Computed values

| Formula | Space group | System | Method | Remark | A_iso(⁶⁹Ga) [MHz] | ⁶⁹Ga anisotropic hyperfine parameter b (A∥ = a + 2b) [MHz] |
|---|---|---|---|---|---|---|
| wurtzite GaN | P6_3mc | boron-boron pair (B_Ga–B_Ga), charge +1, spin 1/2, about C1 symmetry, nucleus: Ga with 4 N at 1.93 to 1.99 Å, 4.36 Å from the atom with the most spin | HSE06 | the isotropic part lacks core polarization | 37.5 | 7.30 |
| GaInO4Zn | P2/m | oxygen–indium divacancy (V_O–V_In), Ga and Zn ordered in rows, charge 0, spin 1/2, on the In site with 6 O at a mean 2.19 Å and the O site with 3 In and 1 Zn at a mean 2.12 Å, about Cs symmetry, nucleus: Ga with 5 O at 1.87 to 2.17 Å, 4.81 Å from the atom with the most spin, mean of 2 alike | HSE06 | the isotropic part lacks core polarization | -3.05 | 0.21 |
| β-Ga2O3 | - | carbon on the oxygen site, charge +3, spin 1/2, on the O site with 3 Ga at a mean 1.91 Å, about C1 symmetry, nucleus: Ga with 4 O at 1.79 to 1.94 Å, 2.67 Å from the atom with the most spin | r2SCAN on HSE06 geometries | this charge is never the stable one; the isotropic part lacks core polarization; in a test radical the isotropic part was over 25% off the all-electron value | 90.9 | 4.93 |